Calculated properties

## bare Ru(0001) vs. a-HfO2 (6.7 OH/nm²), initial uptake of (cyclopentadienyl)tris(dimethylamido)hafnium after the inhibitor C6H6 (100 Pa; a layer with a one-molecule gap in each cell wherever it stays), precursor supplied at 10 Pa
transition-state theory on rev-vdW-DF2//r2SCAN+rVV10 (no better than guessing on published processes) results
remark: this method missed its lab check on sticking probabilities; first steps on ideal surfaces, not a film's selectivity; one patch of a glass that a learned potential made; this approach missed its lab check on selectivity; uptake on Ru(0001) is rough
log10 of the uptake rate on Ru(0001) over that on HfO2 (150 °C): -2.6